{"formula": "orthorhombic Sr₂CdAs₂", "sg": "Cmc2₁", "xc": "a photovoltaic cell's simulation (drift-diffusion, with HSE06's gap and AMSET on r2SCAN's bands)", "cell efficiency under the laser at 405 nm [%]": 28.3, "fill factor under the laser at 405 nm [%]": 84, "short-circuit current per watt under the laser at 405 nm [mA/W]": 327, "open-circuit voltage under the laser at 405 nm [V]": 1.04}
{"formula": "Tl4SiS4", "sg": "Cc", "xc": "a photovoltaic cell's simulation (drift-diffusion, with HSE06's gap and AMSET on r2SCAN's bands)", "remark": "without piezoelectric scattering", "cell efficiency under the laser at 405 nm [%]": 52.8, "fill factor under the laser at 405 nm [%]": 88, "short-circuit current per watt under the laser at 405 nm [mA/W]": 322}
{"formula": "rocksalt gallium nitride", "xc": "a photovoltaic cell's simulation (drift-diffusion, with HSE06's gap and AMSET on r2SCAN's bands)", "cell efficiency under the laser at 405 nm [%]": 0.00}
{"formula": "tetragonal Ag₂BeSiTe₄", "sg": "I4̄", "xc": "a photovoltaic cell's simulation (drift-diffusion, with HSE06's gap and AMSET on r2SCAN's bands)", "cell efficiency under the laser at 405 nm [%]": 31.3, "fill factor under the laser at 405 nm [%]": 85, "short-circuit current per watt under the laser at 405 nm [mA/W]": 326, "open-circuit voltage under the laser at 405 nm [V]": 1.13}
{"formula": "orthorhombic InGaS₃", "sg": "Cmc2₁", "case": "light: 405, lifetime: 1, gap: G0W0, bands: semilocal", "xc": "a photovoltaic cell's simulation (drift-diffusion, with G0W0's gap and AMSET on r2SCAN's bands)", "cell efficiency under the laser at 405 nm [%]": 0.00}
{"formula": "orthorhombic Ti₂Sn₃O₁₀", "sg": "Cmm2", "xc": "a photovoltaic cell's simulation (drift-diffusion, with HSE06's gap and AMSET on r2SCAN's bands)", "cell efficiency under the laser at 405 nm [%]": 0.00}
{"formula": "tetragonal sodium tetrathiostannate", "sg": "P4̄2₁c", "xc": "a photovoltaic cell's simulation (drift-diffusion, with HSE06's gap and AMSET on r2SCAN's bands)", "cell efficiency under the laser at 405 nm [%]": 0.00}
{"formula": "tetragonal LiIn₂AsS₂", "sg": "I4̄m2", "xc": "a photovoltaic cell's simulation (drift-diffusion, with HSE06's gap and AMSET on r2SCAN's bands)", "cell efficiency under the laser at 405 nm [%]": 31.8, "fill factor under the laser at 405 nm [%]": 85, "short-circuit current per watt under the laser at 405 nm [mA/W]": 325, "open-circuit voltage under the laser at 405 nm [V]": 1.15}